formula; theory; remark; result
the gas-phase reaction Al(CH2CHCH2)Cl2 → AlHCl2 + CH2CCH2; PBE0-D3(BJ); "the same calculation in ωB97M-V missed its lab check on main-group barriers; a bond opens before this saddle, over an unknown barrier"; "activation enthalpy at 298 K (one step) 185.4 kJ/mol; activation entropy at 298 K and 1 bar (one step) -12 J/(mol K)"
gas-phase reaction Mo(OMe)6 + NH3 → Mo(NH2)(OMe)5 + MeOH; CCSD(T)//PBE0-D3(BJ); "not checked against measurements; the barrier from the reactants' complex may be much higher"; activation enthalpy at 298 K (one step, from separated reactants) 76.8 kJ/mol
gas-phase reaction GeH3(OMe) → GeH4 + HCHO; CCSD(T)//PBE0-D3(BJ); "not checked against measurements; a structure keeps a stray imaginary mode"; activation enthalpy at 298 K (one step) 287.0 kJ/mol
gas-phase ligand-exchange reaction MoO2Br2 + SiH2Cl2 → MoH(O)2Br + SiHBrCl2; CCSD(T)//ωB97X-D3(BJ); "not checked against measurements; its basis overbinds saddles with such heavy atoms, so the barrier is probably too low"; activation enthalpy at 298 K (from separated reactants, singlet path) 103.2 kJ/mol
gas-phase reaction Si(OH)(OtBu)3 + H2O → Si(OH)2(OtBu)2 + tBuOH; r²SCAN-D4//PBE0-D3(BJ); "not checked against measurements; the barrier from the reactants' complex may be much higher"; activation enthalpy at 298 K (one step, from separated reactants) 97.4 kJ/mol
the gas-phase reaction AlMe2(OiPr) + HF → AlMeF(OiPr) + CH4; r²SCAN-D4//PBE0-D3(BJ); "not checked against measurements; the reactants first form a complex; the barrier from the reactants' complex may be much higher"; activation enthalpy at 298 K (one step, from separated reactants) -33.9 kJ/mol
gas-phase reaction In(OiPr)3 → InH(OiPr)2 + Me2CO; PBE0-D3(BJ); not checked against measurements; "activation enthalpy at 298 K (one step) 114.9 kJ/mol; activation entropy at 298 K and 1 bar (one step) 11 J/(mol K)"
addition MoO2Cl2(g) + N2H4(g) → MoO(NH2NH)(OH)Cl2(g); r²SCAN-D4//ωB97X-D3(BJ); not checked against measurements; activation enthalpy at 298 K (from separated reactants, singlet path) 39.7 kJ/mol